crystal  system  method  remark  segregation energy at the most stable site, relative to the most stable site in bulk Cu (negative = bound) [eV]
fcc Cu Σ13 (431)[-111] symmetric tilt GB with Cl at the boundary  1.02 solute atoms per nm²  PBEsol  the same calculation in r2SCAN missed its lab check  -1.12